First-principles data

formula & functional & remark & result & experiment \\
\hline
P21 HfZrO4(001) [ferroelectric hafnia (100)] on Pnma Ca2Si(001), fit 2 & r2SCAN+rVV10 & - & work of separation 1.29 J m⁻²; shortest interfacial contact distance 2.31 Å; interface dipole Δ 1.20 eV & - \\
zircon-type CaCrO4(100) with a rhombohedral Bi2Se3(0001) overlayer & r2SCAN+rVV10 with HSE06 band edges & - & valence band discontinuity ΔE_v (positive if higher in Bi2Se3) 2.68 eV; conduction band discontinuity ΔE_c (positive if higher in Bi2Se3) -0.662 eV & - \\
trigonal SnS2(0001) with a hexagonal BN(0001) overlayer & r2SCAN+rVV10 & - & work of separation 0.304 J m⁻²; shortest interfacial contact distance 3.33 Å; interface dipole Δ -0.166 eV & - \\
cubic Si(100) with an orthorhombic CoAsS(100) overlayer, lattice match 2 & r2SCAN+rVV10 & - & work of separation 2.02 J m⁻²; shortest interfacial contact distance 2.30 Å; interface dipole Δ 0.176 eV & - \\
cubic BaSnO3(100) with a tetragonal Ba2CaWO6(001) overlayer & r2SCAN+rVV10 & - & work of separation 3.00 J m⁻²; shortest interfacial contact distance 1.98 Å; interface dipole Δ -1.89 eV & - \\
orthorhombic SrHfO3(010) with an orthorhombic Ir3Si4(100) overlayer, lattice match 2 & r2SCAN+rVV10 & - & shortest interfacial contact distance 1.70 Å; interface dipole Δ 1.84 eV & - \\
cubic Cu3VS4(110) with a rhombohedral RbHoSe2(10-14) overlayer & r2SCAN+rVV10 & - & work of separation 0.825 J m⁻²; shortest interfacial contact distance 2.26 Å; interface dipole Δ -0.669 eV & - \\
cubic ZrIr3(100)/anti-PbCl2-type Cs2S(001) interface & r2SCAN+rVV10 with HSE06 band edges & this method failed a lab check: a barrier's change between two metals on one substrate & electron barrier height 1.29 eV; hole barrier height 1.93 eV & - \\
BiTeBr on InSe & HSE06 with r2SCAN's spin-orbit shift & - & computed band gap E_g of InSe 2.39 eV; computed band gap E_g of BiTeBr 1.41 eV & - \\
ZrSi on Ge(110) & r2SCAN with HSE06 band edges & - & electron barrier height 0.458 eV; hole barrier height 0.195 eV & - \\
zinc blende AlAs & r2SCAN+rVV10 & - & compression modulus 77 GPa & bulk modulus = 77.2 GPa \\
hexagonal MoSe2(0001) with a rhombohedral MgB9N(0001) overlayer & r2SCAN+rVV10 & - & work of separation 0.581 J m⁻²; shortest interfacial contact distance 2.22 Å; interface dipole Δ -0.158 eV & - \\
α-Bi2Ti4O11(100) with an orthorhombic Cd2GeAs4(001) overlayer & r2SCAN+rVV10 & - & work of separation 0.305 J m⁻²; shortest interfacial contact distance 2.32 Å; interface dipole Δ 0.736 eV & - \\
Rh(111) in contact with ZrO2(101) (tetragonal zirconia structure) & r2SCAN+rVV10 & - & interface distance d_int 2.00 Å & - \\
tetragonal SnO2(110) with a cubic TiN(100) overlayer & r2SCAN+rVV10 & - & shortest interfacial contact distance 1.95 Å; interface dipole Δ -2.77 eV & - \\
F-43m GaSb(110) on I-42d CuGaS2(110) & r2SCAN+rVV10 with HSE06 band edges & - & valence band discontinuity ΔE_v (positive if higher in GaSb) 0.999 eV; conduction band discontinuity ΔE_c (positive if higher in GaSb) -0.571 eV & - \\